Formula  Symmetry  Method  Largest site-resolved magnetic moment [μB]  Saturation magnetic polarisation J<sub>s</sub> [T]  min(E<sub>non</sub>-FM) − E<sub>FM</sub> [meV per magnetic atom]
ZnNiO<sub>2</sub>  I4<sub>1</sub>/amd  r²SCAN  1.59  0.00  -120